At the PBEsol level, vacancy-ordered double perovskite Rb2TiCl6 (Fm-3m) shows a ν_VRH of 0.272, a longitudinal sound speed in the polycrystalline material of 2.837 km/s, an aggregate shear-wave velocity VS of 1.587 km/s and a Debye temperature (elastic) of 175.6 K. At the PBE level, orthorhombic Pt4PbBi2Sb (platinum lead bismuth antimonide) (#25) (ε_biax = -1.5% in the (001) plane) (remark: doubtful) shows a total energy per atom referenced to zero strain of 4.728 meV per atom. At the PBE level, tetragonal Sr2ZrSnO6 (strontium zirconium tin oxide) (#87) shows a computed band gap of 3.84 eV. According to PBEsol, vacancy-ordered double perovskite cesium tellurium chloride (ε_biax = +1% in the (001) plane) has an εs of 7.7. According to AM05, cubic intermetallic NbWCo4 (#216) has a density of states within about 0.2 eV of the Fermi energy of 1.718 states/eV per atom. At the SevenNet-l3i5 (machine-learned potential) level, hexagonal MgTaInC (magnesium tantalum indium carbide) (#187) shows a wavenumber of the lowest-lying optical phonon at the Brillouin zone centre (negative if imaginary) of 30.06 cm⁻¹. At the r2SCAN level, In3Ga3PAs5 (Pmm2) (+1.5% uniaxial strain along [001]) shows a length of lattice vector a of 4.114 Å, a length of lattice vector b of 12.32 Å, a c of 5.965 Å, a D_calc of 5.269 g/cm³, a mean nearest-neighbour (NN) spacing of 2.491 Å and a shortest Ga–X distance (X in the first shell) of 2.401 Å. According to LAK, rhombohedral InScZnO4 (indium scandium zinc oxide) (#160) (uniaxially strained by +3% along [1-100]) has a CBM effective mass of 0.29 m_0. At the r2SCAN level, cubic intermetallic NiFe (#221) (remark: doubtful: it includes the strain energy of another functional's geometry) shows a ΔHf of 0.04 eV atom⁻¹. At the PBEsol level, tetragonal Pt2BC2 (#139) shows a density of states within about 0.2 eV of the Fermi energy of 0.360 states/eV per atom. At the PBEsol level, orthorhombic VWN2 (vanadium tungsten nitride) (#25) (ε_biax = +1.6% in the (001) plane) shows a V/N of 9.5 Å^3/atom. At the GFN1-xTB (tight binding) level, ZrGeSi4N8 (Pm) (-1.2% biaxial strain in the (001) plane) shows a computed smallest direct gap of 1.842 eV. According to rigid-ion Morse (force field), Ba2ZrTiO6 (Fm-3m) has a V/N of 13.7 Å^3/atom. According to PBE, orthorhombic V2S5 (vanadium pentasulfide) (#59) has a D_calc of 2.183 g/cm³, a mean nearest-neighbour (NN) spacing of 2.141 Å, a length of lattice vector a of 4.323 Å, a length of lattice vector b of 13.93 Å, a c of 6.626 Å and a shortest V–X distance (X any atom) of 2.013 Å. As measured, V2S5 (phase not stated) has a density of 3 g/cm³ (specific gravity). At the PBEsol level, orthorhombic intermetallic In2GaBi3 (#21) (ε_biax = -1.6% in the (100) plane) shows a density of states within about 0.4 eV of the Fermi energy of 0.382 states/eV per atom and a mean in-plane stress σ∥ (positive = tensile) of -1.043 GPa. At the PET-MAD-S 1.6+D3(BJ) (machine-learned potential) level, monoclinic GeSiN2O (#8) (ε_biax = -0.8% in the (100) plane) shows a V/N of 12.4 Å^3/atom. According to LDA, a 2D sheet of WTaSTe3 has a computed band gap of 0.00 eV. At the r2SCAN level, RbNiCl3 (P63/mmc) (-2.25% biaxial strain in the (0001) plane, other dimensions held) shows a computed band gap of 2.16 eV. According to AM05, Ga4PAs3 (Pmm2) has a ΔHf of -0.35 eV atom⁻¹. At the LDA level, rhombohedral MgZnSe2 (magnesium zinc selenide) (#166) (remark: doubtful) shows a wavenumber of the lowest-lying optical phonon at the Brillouin zone centre (negative if imaginary) of 41.63 cm⁻¹. According to PBE, cubic NiSnSe (nickel tin selenide) (#198) (at the lattice parameters of PtSnSe) has a mean nearest-neighbour (NN) spacing of 2.608 Å and a mean distance d_avg of the 6 nearest atoms from the Ni site of 2.638 Å. At the PBE level, monoclinic Ta3WSi2 (tantalum tungsten silicide) (#5) shows a density of states within about 0.4 eV of the Fermi energy of 0.637 states/eV per atom. According to PBE+D3(BJ), beta-quartz silica (ε_biax = -1% in the (0001) plane) (remark: doubtful) has a hole effective mass (harmonic mean over directions) of 2.357 m_0. At the PBEsol level, ZrTi2N2O (I4mm) shows a V/N of 10.3 Å^3/atom.